First-principles data

- LaAcTe [I4/mmm, #139]: PBEsol ω_log 8.6 meV, defect-free London length λL 77 nm, ξ0 (clean limit) 74 nm, superconducting gap variation over the Fermi surface 75 %, λep⟨(ħω)²⟩ 76 meV²
- BaMgPF [P4/nmm, #129]: r2SCAN calculated electronic band gap 2.13 eV
- Cr₂SeSCl₂ [Pmm2, #25]: r2SCAN+rVV10 (remark: the magnetic order is undecided) magnetic moment 1.00 μB per atom
- BaMgGeBi [I4/mmm, #139]: r2SCAN+rVV10 mean atomic volume 30.9 Å^3/atom
- KNa₄Au [P4/mmm, #123]: r2SCAN solar absorption efficiency of a flat surface 22 %, plasmonic quality factor −ε1/ε2 at 555 nm 4.48, optical reflectivity at a wavelength of 555 nm 86 %, light transmittance τv of a layer of thickness 10 nm under daylight illumination 69 %, 555 nm reflectivity contrast between light polarizations 0 points
- AgGaSnSe₄ [I-4, #82]: r2SCAN ΔEf -0.49 eV/atom
- CaCu₃Zn₂ [Cmmm, #65]: PBEsol mean atomic volume 15.3 Å^3/atom
- CaGeO3 [R-3c]: r2SCAN magnetic moment 0.00 μB per atom